HSE06 on r²SCAN geometries predicts that an O atom (bonded to 2 In, 1 Ga and 1 Zn; 3.96 Å from the defect) at interstitial H (charge -1; as a hydroxyl; nearest metals Ga at 2.4 Å, In at 2.6 Å, In at 2.7 Å, Ga at 2.7 Å and Ga at 2.9 Å) in InGaZnO4 in a low-density amorphous state at 5.53 g/cm³ (remark: such values missed their lab check; a learned potential made the glass; metals trap two of the electrons, and in HSE06 such forms are almost never as stable as charge +1) has an oxygen-17 quadrupolar coupling C_Q of -3.03 MHz.